DFT results

When the etch step (*O)SiF2(CH3) + HF(g) + NH3(g) → *OH + NH3(g) + SiF3(CH3)(g) (HF breaking the last Si-O back bond, with NH3 as the proton's relay) on OH-terminated SiO₂(101) (α-cristobalite, single silanols, 4.9 OH nm⁻²) (cell area 1.63 nm²) is calculated with r²SCAN+rVV10 (remark: this method missed its lab check on barriers; a barrierless path may exist; a higher saddle may lie on the way; a proton is already shared or passed in the adsorbed state; the saddle covers only a later part of the step), the activation barrier (from the adsorbed state) is 0.72 eV and the overall barrier (largest rise from any state to a later one, desorption included) is 1.82 eV. When Te on Ge's site in diamond-cubic Ge [Fd-3m] (charge +1, 1 unpaired electron, no free-carrier scattering, 1e20 defects/cm³) is calculated with HSE06 (partly with r²SCAN force constants) + T-matrix and Boltzmann transport (remark: the same calculation in r2SCAN missed its lab check on dopants that give free carriers; leaves out scattering by the defect's spin or reorientation; from a small supercell, whose images affect the defect strongly), the mean phonon-defect scattering rate from the force-constant change alone (0.5 THz) is 0.055 ns⁻¹, the mean phonon-defect scattering rate from the force-constant change alone (1 THz) is 1.0 ns⁻¹, the mean phonon-defect scattering rate from the force-constant change alone (1.5 THz) is 9.1 ns⁻¹, the mean phonon-defect scattering rate from the force-constant change alone (2 THz) is 55 ns⁻¹, the mean phonon-defect scattering rate from the force-constant change alone (3 THz) is 28 ns⁻¹ and the mean phonon-defect scattering rate from the force-constant change alone (4 THz) is 12 ns⁻¹. We ran harmonic transition-state theory on RPBE//rev-vdW-DF2 on the reaction Co(CH3C(O)CC(CH3)O)(acac)2* → Co(acac)2* + CH3C(O)CC(CH3)O* on Co/Si-terminated CoSi2(110) (acac: acetylacetonate) (remark: the barrier may be too low, as DFT didn't follow the whole path; the saddle is mainly another motion than the bond's breaking) and found that its log10 of the forward rate constant in s⁻¹ (200 °C) is 12.9, its log10 of the forward rate constant in s⁻¹ (300 °C) is 12.9 and its log10 of the forward rate constant in s⁻¹ (400 °C) is 12.9. We ran HSE06 on r²SCAN geometries on an O atom (bonded to 2 In, 1 Ga and 1 Zn; 2.66 Å from the defect) at an O vacancy (charge +2; the missing O was bonded to 1 In and 2 Ga; nearest metals In at 2.4 Å, Ga at 2.4 Å, Zn at 2.7 Å, Zn at 2.8 Å and Zn at 3.0 Å) in amorphous mixed oxide of indium, gallium and zinc in the atomic proportions 1:2:1 (remark: such values missed their lab check; a learned potential made the glass) and found that its quadrupole coupling C_Q of ¹⁷O is 2.68 MHz.